DFT results

Au2Al (Pnma) (r2SCAN structure, axes b < a < c) was studied in LAK, where its product of bulk resistivity and electron mean free path for current along a, with constant mean free path equals 14.5 ×10⁻¹⁶ Ω m², its resistivity–mean free path product for transport along b, constant-λ approximation equals 12.0 ×10⁻¹⁶ Ω m², its ρ₀λ product along c (constant mean free path approximation) equals 22.0 ×10⁻¹⁶ Ω m² and its ρλ product (constant mean free path, from the direction-averaged conductivity) equals 15.2 ×10⁻¹⁶ Ω m².
LaNi2Si (R-3m) (r2SCAN structure) was studied in r2SCAN, where its product of bulk resistivity and electron mean free path for current along a, with constant mean free path equals 9.23 ×10⁻¹⁶ Ω m², its ρ₀λ product along c (constant mean free path approximation) equals 26.1 ×10⁻¹⁶ Ω m² and its ρλ product (constant mean free path, from the direction-averaged conductivity) equals 11.8 ×10⁻¹⁶ Ω m².
LaRhSi (P213) (r2SCAN structure) was studied in LAK, where its ρλ at constant λ equals 37.9 ×10⁻¹⁶ Ω m².
Within HSE06, Be4B (P4/nmm) (r2SCAN structure) is found to have a product of bulk resistivity and electron mean free path for current along a, with constant mean free path of 11.5 ×10⁻¹⁶ Ω m², a ρ₀λ product along c (constant mean free path approximation) of 27.0 ×10⁻¹⁶ Ω m² and a ρλ product (constant mean free path, from the direction-averaged conductivity) of 14.2 ×10⁻¹⁶ Ω m².
MoPt2-type WPt2 (r2SCAN structure, axes a < b < c) was studied in r2SCAN with spin–orbit coupling, where its product of bulk resistivity and electron mean free path for current along a, with constant mean free path equals 5.18 ×10⁻¹⁶ Ω m², its resistivity–mean free path product for transport along b, constant-λ approximation equals 11.7 ×10⁻¹⁶ Ω m², its ρ₀λ product along c (constant mean free path approximation) equals 23.8 ×10⁻¹⁶ Ω m² and its ρλ product (constant mean free path, from the direction-averaged conductivity) equals 9.37 ×10⁻¹⁶ Ω m².
rock-salt YP (Fm-3m) (r2SCAN structure) was studied in r2SCAN with spin–orbit coupling, where its ρλ at constant λ equals 104 ×10⁻¹⁶ Ω m².
Within r2SCAN with spin–orbit coupling, La3Sn5 (Cmcm) (r2SCAN structure, axes b < a < c) is found to have a product of bulk resistivity and electron mean free path for current along a, with constant mean free path of 31.3 ×10⁻¹⁶ Ω m², a resistivity–mean free path product for transport along b, constant-λ approximation of 36.0 ×10⁻¹⁶ Ω m², a ρ₀λ product along c (constant mean free path approximation) of 23.0 ×10⁻¹⁶ Ω m² and a ρλ product (constant mean free path, from the direction-averaged conductivity) of 29.0 ×10⁻¹⁶ Ω m².
Li2MgPb (Fm-3m) (r2SCAN structure) was studied in r2SCAN, where its ρλ at constant λ equals 19.2 ×10⁻¹⁶ Ω m².
Lu5NiPb3 (P63/mcm) (r2SCAN structure) was studied in r2SCAN with spin–orbit coupling, where its product of bulk resistivity and electron mean free path for current along a, with constant mean free path equals 36.5 ×10⁻¹⁶ Ω m², its ρ₀λ product along c (constant mean free path approximation) equals 17.4 ×10⁻¹⁶ Ω m² and its ρλ product (constant mean free path, from the direction-averaged conductivity) equals 26.7 ×10⁻¹⁶ Ω m².
AuCu3-type ScIn3 (Pm-3m) (r2SCAN structure) was studied in r2SCAN, where its ρλ at constant λ equals 11.1 ×10⁻¹⁶ Ω m².
Within r2SCAN, La5Ru2 (C2/c) (r2SCAN structure, axes b < c < a) is found to have a ρλ product (constant mean free path, from the direction-averaged conductivity) of 29.4 ×10⁻¹⁶ Ω m².
half-Heusler MgCuBi (r2SCAN structure) was studied in PBEsol, where its ρλ at constant λ equals 27.2 ×10⁻¹⁶ Ω m².
Zr3Rh5 (Cmcm) (r2SCAN structure, axes b < c < a) was studied in HSE06, where its product of bulk resistivity and electron mean free path for current along a, with constant mean free path equals 24.3 ×10⁻¹⁶ Ω m², its resistivity–mean free path product for transport along b, constant-λ approximation equals 27.5 ×10⁻¹⁶ Ω m², its ρ₀λ product along c (constant mean free path approximation) equals 28.6 ×10⁻¹⁶ Ω m² and its ρλ product (constant mean free path, from the direction-averaged conductivity) equals 26.7 ×10⁻¹⁶ Ω m².
Li3Pb (Fm-3m) (r2SCAN structure) was studied in PBEsol, where its ρλ at constant λ equals 12.8 ×10⁻¹⁶ Ω m².
Within r2SCAN with spin–orbit coupling, Ru3Al2B2 (Cmmm) (r2SCAN structure, axes c < a < b) is found to have a product of bulk resistivity and electron mean free path for current along a, with constant mean free path of 13.5 ×10⁻¹⁶ Ω m², a resistivity–mean free path product for transport along b, constant-λ approximation of 22.2 ×10⁻¹⁶ Ω m², a ρ₀λ product along c (constant mean free path approximation) of 11.9 ×10⁻¹⁶ Ω m² and a ρλ product (constant mean free path, from the direction-averaged conductivity) of 14.8 ×10⁻¹⁶ Ω m².
La5Pb3As (P63/mcm) (r2SCAN structure) was studied in PBEsol (remark: its Fermi surface is small, so slight doping could change this greatly), where its product of bulk resistivity and electron mean free path for current along a, with constant mean free path equals 229 ×10⁻¹⁶ Ω m², its ρ₀λ product along c (constant mean free path approximation) equals 121 ×10⁻¹⁶ Ω m² and its ρλ product (constant mean free path, from the direction-averaged conductivity) equals 177 ×10⁻¹⁶ Ω m².